Computed values

HISS run on oxygen vacancy with 2 incorporated hydrogen atoms near the interface of amorphous Al2O3 on amorphous SiO2, 5.2 Å into the amorphous Al2O3 from interface 1 (remark: one site in one model; one charge is only metastable; the passivant doesn't stay bonded at the defect; includes a wider rearrangement of the stack; the same calculation in HSE06 missed its lab check) finished: +2/+1 CTL referenced to the VBM of amorphous Al2O3 = 7.51 eV